Computed values

monoclinic TaCu (#11) / AM05 / electronic density of states near the Fermi level (within about 0.2 eV): 0.686 states/eV per atom / average Fermi velocity: 3.650 10⁵ m/s
PtFePdNi (P2/m) / PBEsol / electronic density of states near the Fermi level (within about 0.2 eV): 0.977 states/eV per atom / average Fermi velocity: 3.064 10⁵ m/s / DOS spin polarization near EF: -62.26 % / polycrystalline shear modulus in the Voigt-Reuss-Hill approximation: 94.35 GPa / aggregate Young's modulus Y (VRH): 248.2 GPa / maximum local spin moment: 3.082 μB
rhombohedral InGa3BAs5 (#160), external pressure of 2 GPa / mBEEF / electronic density of states near the Fermi level (within about 0.2 eV): 0.025 states/eV per atom
TaNi (Pm-3m) / WC / electronic density of states near the Fermi level (within about 0.2 eV): 1.336 states/eV per atom / average Fermi velocity: 3.437 10⁵ m/s
tetragonal UIr2Ge2 (#139) / PBEsol+SOC (remark: not the ground state; doubtful) / electronic density of states near the Fermi level (within about 0.2 eV): 1.361 states/eV per atom / maximum local spin moment: 1.413 μB / maximum on-site orbital magnetic moment (absolute value): 2.398 μB
tetragonal NbTaGe (#139) / r2SCAN-L / electronic density of states near the Fermi level (within about 0.2 eV): 0.545 states/eV per atom
monoclinic CaRu2S5O (#8), +1% uniaxial deformation along [100] / r2SCAN / electronic density of states near the Fermi level (within about 0.2 eV): 0.379 states/eV per atom / E(ε) − E(0): 0.549 meV/atom / uniaxial stress (tension positive): 1.110 GPa
tetragonal Sn2NbPbO6 (#99), in the Sn2TiPbO6 lattice / PBEsol / electronic density of states near the Fermi level (within about 0.2 eV): 0.220 states/eV per atom
LaIn3 (Pm-3m) / r2SCAN (remark: doubtful) / electronic density of states near the Fermi level (within about 0.2 eV): 0.582 states/eV per atom / average Fermi velocity: 4.807 10⁵ m/s
tetragonal LaRhAuGa2 (#129) / WC / electronic density of states near the Fermi level (within about 0.2 eV): 0.787 states/eV per atom
rhombohedral ScBi2Te4 (#166) / r2SCAN / electronic density of states near the Fermi level (within about 0.2 eV): 0.631 states/eV per atom
Ag3Cu3Sn2 (Pmmm) / r2SCAN / electronic density of states near the Fermi level (within about 0.2 eV): 0.268 states/eV per atom / polycrystalline shear modulus in the Voigt-Reuss-Hill approximation: 25.20 GPa / aggregate Young's modulus Y (VRH): 69.84 GPa / ν (Hill average): 0.386 / aggregate compressional wave velocity VP: 3.781 km s⁻¹ / transverse acoustic velocity vT in polycrystalline form: 1.633 km s⁻¹
ZrRu3N4 (Cmmm) / PBEsol / electronic density of states near the Fermi level (within about 0.2 eV): 0.913 states/eV per atom
tetragonal Ba2Ag4CuGe3 (#115), (001) in-plane biaxial strain of +1% / optB86b-vdW (remark: doubtful) / electronic density of states near the Fermi level (within about 0.2 eV): 0.431 states/eV per atom
Nb3Al2 (P4/mbm), at 20 GPa / MS2 / electronic density of states near the Fermi level (within about 0.2 eV): 0.358 states/eV per atom
ScGa2Al2 (I4/mmm) / r2SCAN-L / electronic density of states near the Fermi level (within about 0.2 eV): 0.461 states/eV per atom
B2 RhFe (#221) / WC / electronic density of states near the Fermi level (within about 0.2 eV): 1.081 states/eV per atom / average Fermi velocity: 2.968 10⁵ m/s / DOS spin polarization near EF: -79.28 % / maximum local spin moment: 3.188 μB; vs experimental value: ordered moment 3.3 μB (CsCl type, for Fe, antiferromagnetic phase, neutron diffraction)
orthorhombic FeB4, +3% uniaxial deformation along [010] / OFR2 / electronic density of states near the Fermi level (within about 0.2 eV): 0.337 states/eV per atom / E(ε) − E(0): 12.61 meV/atom / uniaxial stress (tension positive): 18.82 GPa
ZrCo2As2 (P-3m1) / MGGAC (remark: doubtful: the average over energy may be far from the value at the Fermi level itself, and can even change the other way) / electronic density of states near the Fermi level (within about 0.2 eV): 0.858 states/eV per atom
Fe2Sn (P-3m1) / rMGGAC / electronic density of states near the Fermi level (within about 0.2 eV): 0.438 states/eV per atom / average Fermi velocity: 5.708 10⁵ m/s / DOS spin polarization near EF: -39.66 % / maximum local spin moment: 2.779 μB
SrPt2O6 (P-31m) / PBEsol / electronic density of states near the Fermi level (within about 0.2 eV): 1.102 states/eV per atom / polycrystalline shear modulus in the Voigt-Reuss-Hill approximation: 35.83 GPa / aggregate Young's modulus Y (VRH): 95.82 GPa / C11: 197.7 GPa / C12: 121.1 GPa / C13: 64.18 GPa
Cu3Au-type Ni3Sn, (001) in-plane biaxial strain of +1% / MS2 (remark: doubtful: the average over energy may be far from the value at the Fermi level itself, and can even change the other way) / electronic density of states near the Fermi level (within about 0.2 eV): 0.660 states/eV per atom
tetragonal Pd6SbTe2 (#107), (001) in-plane biaxial strain of +1% / PBEsol / electronic density of states near the Fermi level (within about 0.2 eV): 0.533 states/eV per atom / E(ε) − E(0): 0.665 meV/atom / mean in-plane stress σ∥ (positive = tensile): 0.903 GPa
WRu2Pt (Amm2), -2% biaxial strain in the (001) plane / mBEEF / electronic density of states near the Fermi level (within about 0.2 eV): 0.623 states/eV per atom / E(ε) − E(0): 20.05 meV/atom / mean in-plane stress σ∥ (positive = tensile): -11.55 GPa